Calculated properties

LaCu2B2C (I4/mmm)
functional: WC
DOS within ~0.2 eV of E$_F$: 0.426 states/eV per atom

Ta$_5$Pd (Cmmm)
functional: LDA
DOS within ~0.2 eV of E$_F$: 0.822 states/eV per atom

Hf$_6$CNO (P312), [1-100] axis strained by -4.5%, remaining dimensions unchanged
functional: PBEsol
DOS within ~0.2 eV of E$_F$: 0.656 states/eV per atom
strain-induced change in total energy: 34.28 meV atom⁻¹
uniaxial stress (+ tensile, − compressive): -16.55 GPa

AgCu$_2$Bi (Pmmn), lattice fixed to that of InCu$_2$Bi
functional: WC
DOS within ~0.2 eV of E$_F$: 0.440 states/eV per atom

Pd$_2$AuZn$_6$ (P-62m)
functional: HSEsol+SOC
DOS within ~0.2 eV of E$_F$: 0.247 states/eV per atom

TiW (Cmmm)
functional: r²SCAN
DOS within ~0.2 eV of E$_F$: 1.318 states/eV per atom
Fermi velocity averaged over the Fermi surface: 4.201 10⁵ m/s
G$_{VRH}$: 59.92 GPa
E$_{Hill}$: 163.9 GPa
Poisson's ratio (Hill): 0.368
longitudinal wave speed c$_L$ in a polycrystal: 4.887 km/s

Ge$_3$Si$_2$C (I-4m2)
functional: r²SCAN
DOS within ~0.2 eV of E$_F$: 0.024 states/eV per atom

YScZnIn (F-43m)
functional: HSE06
DOS within ~0.2 eV of E$_F$: 0.521 states/eV per atom
Fermi velocity averaged over the Fermi surface: 4.465 10⁵ m/s

Ti$_5$Ag (Cmmm)
functional: HSE06
DOS within ~0.2 eV of E$_F$: 0.812 states/eV per atom

CrZnAl$_2$ (I-4m2)
functional: PBEsol+SOC
DOS within ~0.2 eV of E$_F$: 0.272 states/eV per atom

TaW3 (Immm), -2% biaxial strain in the (001) plane
functional: r²SCAN+SOC
DOS within ~0.2 eV of E$_F$: 0.329 states/eV per atom
Fermi velocity averaged over the Fermi surface: 7.809 10⁵ m/s
strain-induced change in total energy: 20.61 meV atom⁻¹
mean in-plane stress σ$_∥$ (positive = tensile): -10.36 GPa

LaRuGe (P4/nmm)
functional: r²SCAN+rVV10
DOS within ~0.2 eV of E$_F$: 0.754 states/eV per atom

TaRu$_2$Ag (I-4m2)
functional: r²SCAN
DOS within ~0.2 eV of E$_F$: 1.132 states/eV per atom
Fermi velocity averaged over the Fermi surface: 2.425 10⁵ m/s
directionally averaged bare plasma frequency: 3.982 eV
Drude ħω_p (ab-plane component): 4.135 eV
c-axis unscreened plasma energy: 3.658 eV
directionally averaged resistivity–mean free path product: 10.38 10⁻¹⁶ Ω m²

Ba (Im-3m)
functional: r²SCAN+D3(BJ)-ATM
DOS within ~0.2 eV of E$_F$: 1.241 states/eV per atom
Fermi velocity averaged over the Fermi surface: 4.003 10⁵ m/s
directionally averaged bare plasma frequency: 2.981 eV
directionally averaged resistivity–mean free path product: 24.65 10⁻¹⁶ Ω m²

CaIrGe2 (R-3m), on the lattice of SrIrGe2
functional: OFR2
DOS within ~0.2 eV of E$_F$: 0.607 states/eV per atom
Fermi velocity averaged over the Fermi surface: 4.095 10⁵ m/s

MgZrPd2 (Fm-3m)
functional: LDA
DOS within ~0.2 eV of E$_F$: 0.654 states/eV per atom
Fermi velocity averaged over the Fermi surface: 5.098 10⁵ m/s

V$_4$N$_2$AsSb (P-6m2)
functional: HSE06
DOS within ~0.2 eV of E$_F$: 0.577 states/eV per atom

NbPt2Zn3 (P4/mmm), on the lattice of NbNi2Zn3
functional: PBEsol
DOS within ~0.2 eV of E$_F$: 0.274 states/eV per atom
directionally averaged bare plasma frequency: 5.083 eV
Drude ħω_p (ab-plane component): 5.260 eV
c-axis unscreened plasma energy: 4.710 eV
directionally averaged resistivity–mean free path product: 14.96 10⁻¹⁶ Ω m²
ab-plane ρ × λ: 13.85 10⁻¹⁶ Ω m²

ZnAg$_6$Al (P-6m2), lattice fixed to that of MgAg$_6$Al
functional: r²SCAN
DOS within ~0.2 eV of E$_F$: 0.312 states/eV per atom

GaSnSe$_3$ (P-31m)
functional: PBEsol+D3
DOS within ~0.2 eV of E$_F$: 0.085 states/eV per atom

Mg$_2$Sc$_6$CO (Fm-3m)
functional: PBEsol
DOS within ~0.2 eV of E$_F$: 1.127 states/eV per atom
G$_{VRH}$: 51.13 GPa
E$_{Hill}$: 128.5 GPa
single-crystal elastic constant C11: 129.9 GPa
single-crystal elastic constant C12: 67.22 GPa
single-crystal elastic constant C44: 70.95 GPa

V$_2$RhSi$_2$ (P4/mbm)
functional: OFR2
DOS within ~0.2 eV of E$_F$: 0.755 states/eV per atom

Si2CGe (P-4m2), at 5 GPa
functional: r²SCAN
DOS within ~0.2 eV of E$_F$: 0.143 states/eV per atom
directionally averaged bare plasma frequency: 2.454 eV
Drude ħω_p (ab-plane component): 2.604 eV
c-axis unscreened plasma energy: 2.123 eV
directionally averaged resistivity–mean free path product: 46.50 10⁻¹⁶ Ω m²
ab-plane ρ × λ: 39.93 10⁻¹⁶ Ω m²

2H-NbS$_2$, sheared by +2.25% between the [1-100] and [0001] axes
functional: GFN1-xTB (tight binding)
remark: doubtful: it relaxed to a cell whose proportions differ from the given one's by over 8%
DOS within ~0.2 eV of E$_F$: 1.079 states/eV per atom
strain-induced change in total energy: -12.50 meV atom⁻¹
shear stress: -0.367 GPa

3R-TaSe2 (R3m), at 2 GPa
functional: r²SCAN+D3(BJ)
DOS within ~0.2 eV of E$_F$: 0.751 states/eV per atom
Fermi velocity averaged over the Fermi surface: 2.836 10⁵ m/s

Sc4Zr2Bi2ON (I4/mmm)
functional: optB86b-vdW
DOS within ~0.2 eV of E$_F$: 0.876 states/eV per atom

Ti$_2$VSi$_3$ (Amm2), at 8 GPa
functional: r²SCAN+D3(BJ)-ATM
DOS within ~0.2 eV of E$_F$: 0.520 states/eV per atom

Ru$_3$Si$_2$ (P-3m1)
functional: HSE06
DOS within ~0.2 eV of E$_F$: 0.814 states/eV per atom

1T-NbSe2 (P-3m1)
functional: rVV10
DOS within ~0.2 eV of E$_F$: 0.647 states/eV per atom
Fermi velocity averaged over the Fermi surface: 4.280 10⁵ m/s

Y2PtPd (Fm-3m)
functional: LDA+SOC
DOS within ~0.2 eV of E$_F$: 0.588 states/eV per atom
Fermi velocity averaged over the Fermi surface: 6.079 10⁵ m/s

CoAuCu (P3m1)
functional: HISS
DOS within ~0.2 eV of E$_F$: 0.233 states/eV per atom
spin polarisation near the Fermi level: -7.90 %
maximum spin magnetic moment on a single atom: 1.962 μ_B

TaWMo$_2$C$_4$ (Pmm2)
functional: r²SCAN
DOS within ~0.2 eV of E$_F$: 0.373 states/eV per atom